Simulation summary

With r2SCAN on r2SCAN+rVV10 geometries, we obtain for a surface Si atom (bonded to 3 N, and to N of the adsorbate; 0.2 Å below the adsorbate-free surface's top heavy atom; one of 3 alike) beside reacted Ti(NMe2)4 (split into C6H18N3Ti (on N and Si) and C2H6N (on Si)) on pristine β-Si₃N₄(0001) (adsorbate coverage of 0.67 per nm²) (remark: the surface is metastable, as it has a lower form; other products may be lower) a net Bader charge of the silicon atom in the ground state of 3.05 e, a Si Bader charge (core-hole state, incl. hole charge) of 2.94 e and a full span of initial-state Si 2p3/2 XPS shifts within the set of like atoms (highest − lowest) of 0.16 eV. Calculations on a Si atom (in Cl3Si; bonded to 3 Cl, and to 3 Pd of the surface) of reacted SiHCl3 (split into Cl3Si (on Pd) and H (on Pd)) on bare Pd(111) (coverage 0.95 per nm²) with r2SCAN on r2SCAN+rVV10 geometries (remark: other products may be lower) yield a net Bader charge of the silicon atom in the ground state of 2.19 e, a Si Bader charge (core-hole state, incl. hole charge) of 1.35 e and a number of electrons gained by the adsorbate on core-hole formation from Bader analysis, which overestimates the charge transfer of 1.19. With r²SCAN, we obtain for Sb on Ge's site next to Si on Ge's site in diamond-cubic Ge [Fd-3m] (at the measured lattice, charge +1, atom: Si with 3 Ge at 2.40 Å and 1 Sb at 2.58 Å, part of the defect) a net Bader charge on Si in the ground state of 0.33 e. Calculations on a Si atom (bonded to H, and to 2 Si and 2 Ti of the surface) of intact adsorbed SiH3 on clean (001)-oriented C54 TiSi₂ surface (adsorbate coverage of 0.64 per nm²) with r2SCAN on r2SCAN+rVV10 geometries (remark: the thin slab distorts; the surface is metastable, as it has a lower form) yield a net Bader charge of the silicon atom in the ground state of 1.32 e, a Si Bader charge (core-hole state, incl. hole charge) of -0.11 e and a number of electrons gained by the adsorbate on core-hole formation from Bader analysis, which overestimates the charge transfer of 2.09. Calculations on an Si atom dissolved interstitially in amorphous Cu₅₀Zr₅₀ (starting positions at the largest voids, after relaxation, mean over sites) with r²SCAN (remark: a learned potential made the glass) yield a Bader charge of Si at the transition state of the easiest hop of -1.25 e, a Bader volume of Si at the transition state of the easiest hop of 20.7 Å3, a Si magmom at the transition state of the easiest hop of 0 Bohr magnetons and a nearest-neighbor distance of Si at the saddle point of the lowest-barrier hop of 2.34 Å. Calculations on a surface Si atom (bonded to 3 Si, and to Ni of the adsorbate; level with the adsorbate-free surface's top heavy atom) beside the adsorbed product of the step Si-H* + Ni(iPr-amd)2 → Si-Ni(iPr-amd)* + HiPr-amd (iPr-amd = N,N'-diisopropylacetamidinato) on Si(100)-(2×1):H with H–Si–Si–H dimers (adsorbate coverage of 0.85 per nm²) with r2SCAN on r2SCAN+rVV10 geometries (remark: the product may have lower forms) yield a net Bader charge of the silicon atom in the ground state of 0.14 e and a Si Bader charge (core-hole state, incl. hole charge) of -1.24 e. With r²SCAN, we obtain for the point defect Si(Hf) in hafnium diboride (HfB₂) [No. 191] a partial charge on silicon from Bader analysis of 0.88 e, a μ(Si) of 0 Bohr magnetons, an Ω_rel of -1.9 Å3 and a nearest Si–B separation of 2.33 Å. Calculations on Si migration by the vacancy mechanism in MoP [P-6m2] (on Mo's site, paired with a vacancy of Mo) with r²SCAN (remark: a structure wasn't relaxed in its final electronic state) yield a net atomic charge of Si from Bader analysis, lowest-energy state of 1.43 e, a local magnetic moment on Si in the most stable configuration of 0 Bohr magnetons, a relaxation volume in the lowest-energy state of 2.8 Å3, a shortest Si-P distance in the lowest-energy state of 2.18 Å and a shortest Si-Mo distance in the lowest-energy state of 2.37 Å. With r2SCAN on r2SCAN+rVV10 geometries, we obtain for a surface Si atom (bonded to O and 2 C, and to O of the adsorbate; 1.2 Å below the adsorbate-free surface's top heavy atom) beside reacted EtCOOH (turned into C4H9O2 (with CH3 from the slab, on Si)) on amorphous SiO2 with 2.1 OSiMe3 and 2.1 OH per nm² (coverage 0.69 per nm²) (remark: one small patch, and a learned potential made the glass; the surface is metastable, as it has a lower form; other products may be lower) a net Bader charge of the silicon atom in the ground state of 3.01 e and a Si Bader charge (core-hole state, incl. hole charge) of 2.58 e. With r²SCAN, we obtain for Al on Ga's site next to Si on Ga's site in wurtzite GaN [P63mc] (charge +1, atom: Si with 4 N at 1.78 to 1.79 Å, part of the defect) a net Bader charge on Si in the ground state of 3.04 e. Calculations on Si(La)-Si(La) in hexagonal lanthanum oxide [No. 164] (charge 0, atom: Si with 3 O at 1.72 to 1.81 Å and 1 La at 3.23 Å, part of the defect) with r²SCAN yield a net Bader charge on Si in the ground state of 1.79 e. With r2SCAN on r2SCAN+rVV10 geometries, we obtain for a Si atom (bonded to 2 N and 2 C) of intact adsorbed SiMe2(NMe2)2 on bare GaAs(110) (coverage 0.74 per nm²) a net Bader charge of the silicon atom in the ground state of 2.92 e, a Si Bader charge (core-hole state, incl. hole charge) of 2.35 e and a number of electrons gained by the adsorbate on core-hole formation from Bader analysis, which overestimates the charge transfer of 0.15. With r²SCAN, we obtain for Sc(Al)-Si(Al) in wurtzite aluminum nitride [No. 186] (charge -1, atom: Si with 3 N at 1.78 to 1.83 Å, 1 Al at 2.56 Å and 1 Sc at 2.59 Å, part of the defect) a net Bader charge on Si in the ground state of 1.84 e. Calculations on a Si atom (bonded to 3 O and C) of intact adsorbed Si(nPr)(OMe)3 on Ru(0001) (clean surface) (adsorbate coverage of 0.63 per nm²) with r2SCAN on r2SCAN+rVV10 geometries yield a net Bader charge of the silicon atom in the ground state of 3.07 e, a Si Bader charge (core-hole state, incl. hole charge) of 2.86 e and a number of electrons gained by the adsorbate on core-hole formation from Bader analysis, which overestimates the charge transfer of 0.40. Calculations on Si on Al's site in NiAl [Pm-3m] (CsCl type structure, 108-site supercell) with r²SCAN yield a partial charge on silicon from Bader analysis of 0.15 e, a nearest Si–Ni separation of 2.40 Å, an off-center displacement of Si of 0.00 Å, a nearest-neighbour coordination of silicon of 8, an Ω_rel of -2.1 Å3 and an isotropic part of the elastic dipole tensor of -2.3 eV. With r2SCAN on r2SCAN+rVV10 geometries, we obtain for a Si atom (bonded to 2 F, and to 3 Cu of the surface) of intact adsorbed SiF2 on Cu(111) (clean surface) (adsorbate coverage of 1.14 per nm²) a net Bader charge of the silicon atom in the ground state of 1.85 e, a Si Bader charge (core-hole state, incl. hole charge) of 1.35 e and a number of electrons gained by the adsorbate on core-hole formation from Bader analysis, which overestimates the charge transfer of 1.35. With r2SCAN on r2SCAN+rVV10 geometries, we obtain for a Si atom (in C4H13N2Si; bonded to H and 2 N, and to O of the surface) of the adsorbed product of the step O-H* + SiH(NMe2)3 → O-SiH(NMe2)2* + HNMe2 on α-Al₂O₃ with a hydroxylated (0001) facet carrying terminal OH at 5.1 nm⁻² and bridged OH at 5.1 nm⁻² (adsorbate coverage of 0.73 per nm²) (remark: the product may have lower forms) a net Bader charge of the silicon atom in the ground state of 3.01 e, a Si Bader charge (core-hole state, incl. hole charge) of 2.84 e and a number of electrons gained by the adsorbate on core-hole formation from Bader analysis, which overestimates the charge transfer of 0.25. Calculations on a surface Si atom (bonded to 3 Ge, and to O of the adsorbate; 4.4 Å below the adsorbate-free surface's top heavy atom) beside reacted O3 (split into 3 × O (on Si)) on buckled-dimer Si₀.₅Ge₀.₅(100)p(2×2) surface without adsorbates (adsorbate coverage of 0.82 per nm²) with r2SCAN on r2SCAN+rVV10 geometries (remark: one random arrangement of the alloy; other products may be lower) yield a net Bader charge of the silicon atom in the ground state of 1.20 e and a Si Bader charge (core-hole state, incl. hole charge) of 0.43 e. With r2SCAN on r2SCAN+rVV10 geometries, we obtain for a Si atom (in Cl3Si; bonded to 3 Cl, and to 3 W of the surface) of the adsorbed product of the step SiCl4 → SiCl3* + Cl* on W(110) (clean surface) (adsorbate coverage of 0.88 per nm²) (remark: the product may have lower forms) a net Bader charge of the silicon atom in the ground state of 1.58 e, a Si Bader charge (core-hole state, incl. hole charge) of 0.89 e and a number of electrons gained by the adsorbate on core-hole formation from Bader analysis, which overestimates the charge transfer of 1.03. With r2SCAN on r2SCAN+rVV10 geometries, we obtain for a Si atom (in I3Si; bonded to 3 I, and to O of the surface) of reacted SiI4 (split into I3Si (on Hf and O) and I (on Hf)) on hydroxylated monoclinic HfO2(-111), with 2.3 terminal OH and 2.3 bridging OH per nm² (coverage 0.76 per nm²) (remark: other products may be lower) a net Bader charge of the silicon atom in the ground state of 2.36 e, a Si Bader charge (core-hole state, incl. hole charge) of 1.22 e and a number of electrons gained by the adsorbate on core-hole formation from Bader analysis, which overestimates the charge transfer of 0.30. Calculations on a surface Si atom (bonded to 4 Ni and Si, and to N of the adsorbate; 0.1 Å above the adsorbate-free surface's top heavy atom; one of 2 alike) beside intact adsorbed Zr(NMe2)4 on clean NiSi(010) (Pnma setting, b the shortest axis) (adsorbate coverage of 0.44 per nm²) with r2SCAN on r2SCAN+rVV10 geometries (remark: the thin slab distorts; the surface is metastable, as it has a lower form; partly dissociated, with a bond stretched by over 18%) yield a net Bader charge of the silicon atom in the ground state of 0.86 e, a Si Bader charge (core-hole state, incl. hole charge) of 0.13 e and a full span of initial-state Si 2p3/2 XPS shifts within the set of like atoms (highest − lowest) of 0.06 eV. With r²SCAN, we obtain for P on Si's site next to a vacancy of Zr in ZrSiO4 [I41/amd] (charge -3) a Bader charge on a single Si atom at 4.5 Å from the defect centre of 3.19 e, a Bader charge on a single Zr atom at 4.5 Å from the defect centre of 2.73 e and an average Bader charge of 2 O atoms 4.6 Å from the defect center of -1.49 e.